Computed values

Q: What does HSE06 give for TiTa$_{2}$W$_{3}$N$_{6}$ in P3m1?
A: The V/N is 10.2 Å3/atom.

Q: What does r2SCAN give for Hf$_{3}$CN$_{2}$ in Immm (fixed Ti$_{3}$CN$_{2}$ cell)?
A: The λ$_{e}$-ph is 0.432 and the electron MFP at 300 K is 13.50 nm.

Task: estimate the PET-MAD-S 1.6 (machine-learned potential) result for Ga$_{2}$Al$_{2}$As$_{3}$Bi in Fmm2.
Answer: arithmetic mean of the Voigt and Reuss shear moduli 36.00 GPa, Hill-averaged Young's modulus 90.00 GPa, Poisson's ratio ν$_{H}$ in the Hill approximation 0.250, polycrystalline longitudinal sound velocity 4.548 km/s, aggregate shear-wave velocity V$_{S}$ 2.625 km/s and Debye characteristic temperature from elastic data 297.1 K

Task: estimate the MS-B86bl result for Na2ZnPbSeS3 in Cm.
Answer: electron band mass 0.25 m_e

Task: estimate the r2SCAN result for Ru$_{10}$SiGe in C2/m.
Answer: average DOS within approximately ±0.4 eV of the Fermi level 1.010 states/eV per atom and frequency of the highest optical mode at Γ in the computed cell 258.3 cm⁻¹

Task: estimate the LDA result for MgCd$_{5}$S$_{6}$ in Cm ((010) plane strained biaxially by -2.4%).
Answer: calculated energy gap 1.10 eV

Task: estimate the HSE06 result for MgZr$_{3}$N in Pmmm ((100) plane strained biaxially by -3.6%).
Answer: lowest Γ-point phonon frequency excluding acoustic modes (imaginary reported as negative) 159.4 cm⁻¹

Q: What does HSE06 give for In$_{3}$GaP$_{3}$As in Pm ((001) plane strained biaxially by -1.5%)?
A: The lowest Γ-point phonon frequency excluding acoustic modes (imaginary reported as negative) is 58.53 cm⁻¹.

Q: What does r2SCAN give for CdCN$_{2}$ in R-3m (uniaxially strained by -0.75% along [11-20]) (remark: without LO-TO splitting)?
A: The highest-frequency Γ mode without LO–TO splitting is 2044 cm⁻¹.

Task: estimate the LDA result for MgSe in R3m.
Answer: calculated energy gap 2.53 eV
In the lab, MgSe (zincblende, F-43m) shows a band gap of 4.0 eV.

Task: estimate the PBEsol result for BeTe in F-43m (-0.75% uniaxial strain along [110]).
Answer: calculated E$_{g}$ (direct) 3.517 eV
Measurements on unstrained BeTe (zinc blende, F-43m) find a smallest direct gap of 4.1 eV (300 K, optical reflection).

Q: What does PET-OMat-S+D3(BJ) (machine-learned potential) give for CaNa$_{2}$S$_{2}$ in P-3m1?
A: The elastic modulus C$_{44}$ is 30.20 GPa, the Poisson's ratio ν$_{H}$ in the Hill approximation is 0.253, the polycrystalline longitudinal sound velocity is 5.810 km/s, the aggregate shear-wave velocity V$_{S}$ is 3.342 km/s and the Debye characteristic temperature from elastic data is 394.6 K.

Task: estimate the PET-OMat-S (machine-learned potential) result for Ca$_{2}$In$_{3}$GaTe$_{8}$ in Pm.
Answer: lowest Γ-point phonon frequency excluding acoustic modes (imaginary reported as negative) 22.17 cm⁻¹

Q: What does TASK give for HgIn4P4S in R3m?
A: The calculated E$_{g}$ (direct) is 1.379 eV.

Q: What does vdW-DF3-opt2 give for KLiZnTe$_{2}$ in P3m1?
A: The V/N is 28.8 Å3/atom.

Q: What does r2SCAN+D3(BJ)-ATM give for chalcopyrite-type ZnSiP$_{2}$?
A: The V/N is 18.7 Å3/atom.

Q: What does HSE06 give for Hf$_{4}$SnPbAs$_{6}$ in I-42m (+1.6% biaxial strain parallel to (100), zero out-of-plane strain) (remark: doubtful)?
A: The average DOS within approximately ±0.4 eV of the Fermi level is 0.360 states/eV per atom and the E$_{strained}$ − E$_{unstrained}$ is 8.709 meV atom⁻¹.

Q: What does TASK give for ScBr$_{2}$I in C2/m?
A: The calculated E$_{g}$ (direct) is 0.349 eV.

Q: What does Stillinger-Weber (force field) give for CdZn$_{3}$Se$_{3}$Te in Pmm2 (+2.4% strain along the [010] axis, no transverse cell relaxation)?
A: The E$_{strained}$ − E$_{unstrained}$ is 5.040 meV atom⁻¹ and the applied uniaxial stress (σ > 0 for tension) is 2.555 GPa.

Q: What does PBEsol give for LaCu$_{2}$Sn$_{3}$ in P6/mmm?
A: The density is 7.817 g/cm^3, the mean NN distance is 2.839 angstrom, the a is 6.100 angstrom, the c is 4.101 angstrom and the Sn-site bond length averaged over the 8 nearest neighbours is 2.876 angstrom.

Q: What does LDA give for Ag2AlAsS4 in P1?
A: The calculated E$_{g}$ (direct) is 1.285 eV.

Task: estimate the r2SCAN result for BeCu$_{2}$SiTe$_{4}$ in I-42m.
Answer: formation energy per atom -0.18 eV per atom

Task: estimate the HSE06 result for ScYN2 in Pmmn (on the lattice of ScInN2).
Answer: calculated E$_{g}$ (direct) 0.808 eV

Task: estimate the LDA result for TiRu$_{3}$ in Pm-3m.
Answer: formation energy per atom -0.20 eV per atom

Task: estimate the PBEsol result for AuLi in P213.
Answer: λ$_{e}$-ph 0.351 and electron MFP at 300 K 9.909 nm

Task: estimate the HSE06 result for Mg$_{2}$PbSiP$_{4}$ in I-4.
Answer: density 3.613 g/cm^3, mean NN distance 2.370 angstrom, a 5.820 angstrom, c 11.07 angstrom and Pb-site bond length averaged over the 4 nearest neighbours 2.596 angstrom

Task: estimate the rVV10 result for Pt$_{3}$TeS$_{5}$ in Cm (uniaxially strained by +1.5% along [010]) (remark: without LO-TO splitting).
Answer: highest-frequency Γ mode without LO–TO splitting 327 cm⁻¹

Q: What does PBEsol give for BaCa$_{3}$Te$_{4}$ in Pm-3m (remark: without LO-TO splitting)?
A: The highest-frequency Γ mode without LO–TO splitting is 157 cm⁻¹.

Task: estimate the r2SCAN result for ScIrGa$_{5}$ in P4/mmm.
Answer: formation energy per atom -0.56 eV per atom

Task: estimate the r2SCAN result for KLiZn$_{3}$O$_{4}$ in Cm.
Answer: formation energy per atom -1.69 eV per atom

Task: estimate the r2SCAN result for Ti$_{3}$Mg$_{2}$ in R-3m.
Answer: V/N 18.9 Å3/atom

Q: What does PBEsol give for Ca$_{4}$AsSeSCl in I-4m2 (uniaxially strained by -0.5% along [100])?
A: The V/N is 24.3 Å3/atom.